Calculated properties

r²SCAN predicts that Sc$_{2}$Ni$_{3}$Cu (space group No. 194) has a scandium 3d density of states at the Fermi energy per eV per scandium atom of 0.48, a nickel 3d density of states at the Fermi energy per eV per nickel atom of 0.36 and a copper 3d density of states at the Fermi energy per eV per copper atom of 0.12.
r²SCAN predicts that BaY$_{2}$Pt$_{9}$ (space group No. 166) has a plasma frequency of 3.47 eV, a r.m.s. Fermi speed of 3.65 ×10⁵ m/s, a product of electrical resistivity ρ and carrier mean free path λ of 15.8 ×10⁻¹⁶ Ω m², a lowest plasma frequency ω$_{p}$ of 2.66 eV, a maximum plasma frequency of 3.81 eV and a resistivity–mean free path product along the best axis of 13.3 ×10⁻¹⁶ Ω m².
r²SCAN gives Sr$_{2}$Pd$_{3}$ZnGe$_{4}$ (space group No. 115) a resistivity–mean free path product along the worst axis of 26.4 ×10⁻¹⁶ Ω m².
r²SCAN gives Ni$_{3}$Cu$_{2}$ (space group No. 166) a B$_{0}$ of 194 GPa.